Simulation summary

MACE-MPA-0 (machine-learned potential) predicts that LiBe2SiGe [No. 129] (ε_biax = -1.5% in the (001) plane, all other strains zero) has an E(ε) − E(0) of 3.235 meV atom⁻¹ and a mean in-plane normal stress in the tension-positive convention of -2.515 GPa.
GFN1-xTB (tight binding) predicts that Pb4SnSe5 [No. 139] (+2% equibiaxial strain in (001)) has an E(ε) − E(0) of 17.03 meV atom⁻¹ and a mean in-plane normal stress in the tension-positive convention of 5.234 GPa.
optB88-vdW gives Sn2GeSeTe2 [P-3m1] (+1.2% shear strain between [0001] and [1-100]) an E(ε) − E(0) of 0.601 meV atom⁻¹ and a shearing stress of 0.527 GPa.
PET-MAD-S 1.6 (machine-learned potential) gives PdNiSi2 [Pmn21] (-1% biaxial strain in the (100) plane) an E(ε) − E(0) of 1.429 meV atom⁻¹ and a mean in-plane normal stress in the tension-positive convention of -1.669 GPa.